{"compound": "Mo1 O6 S1", "space_group": "P4/n, No. 85", "method": "PET-MAD-S 1.6 (machine-learned potential)", "highest zone-centre vibration of the computed cell [cm⁻¹]": 1223}
{"compound": "magnesia", "system": "two-dimensional structure", "method": "CHGNet 0.3.0 (machine-learned potential)", "highest zone-centre vibration of the computed cell [cm⁻¹]": 639.9}